Simulation summary

- CuIn4Pt2 [R-3m]: DFT-r2SCAN Pt-site V_zz -14.2 ×10²¹ V/m², quadrupole asymmetry parameter for platinum 0.00